hexagonal WC (P-6m2, No. 187), fluorine interstitial (F_i), HF/H2 atmosphere at 1 bar per gas, in the absence of compound formation by RPBE on rescaled r2SCAN geometries (remark: not checked against measurements) → log10 of the fluorine solubility (atoms per host atom) at 100 °C -83.0, log10 of the fluorine solubility (atoms per host atom) at 400 °C -48.5, log10 of the fluorine solubility (atoms per host atom) at 800 °C -32.5
hexagonal Ta5N6 (P6_3/mcm, No. 193), fluorine interstitial (F_i), at 1 bar F2, assuming no compound formation by RPBE on rescaled r2SCAN geometries (remark: not checked against measurements; the real crystal is probably full of vacancies, unlike this ideal one) → log10 of the fluorine solubility (atoms per host atom) at 100 °C -10.6, log10 of the fluorine solubility (atoms per host atom) at 400 °C -8.0, log10 of the fluorine solubility (atoms per host atom) at 800 °C -6.7
Pd (Fm-3m), interstitial F, under 1 bar each of HF and H2, if no compound forms by PBEsol on rescaled r2SCAN geometries (remark: not checked against measurements; run without spin, though r2SCAN would give the crystal moments) → log10 of the fluorine solubility (atoms per host atom) at 100 °C -64.4, log10 of the fluorine solubility (atoms per host atom) at 400 °C -37.6, log10 of the fluorine solubility (atoms per host atom) at 800 °C -25.1
W2C (P-31m), interstitial F, under 1 bar of F2, if no compound forms by PBEsol on rescaled r2SCAN geometries (remark: not checked against measurements) → log10 of the fluorine solubility (atoms per host atom) at 100 °C -10.3, log10 of the fluorine solubility (atoms per host atom) at 400 °C -7.6, log10 of the fluorine solubility (atoms per host atom) at 800 °C -6.3
tetragonal Nb4N3 (I4/mmm, No. 139), fluorine interstitial (F_i), F kicks out one N and occupies its site, F2 partial pressure of 1 bar, neglecting compound formation by r2SCAN meta-GGA (remark: not checked against measurements; the lowest interstitial has a host atom off its site, which may take a high barrier to reach; beyond the dilute limit, so only a formal value) → log10 of the fluorine solubility (atoms per host atom) at 100 °C 11.5, log10 of the fluorine solubility (atoms per host atom) at 400 °C 4.7, log10 of the fluorine solubility (atoms per host atom) at 800 °C 1.6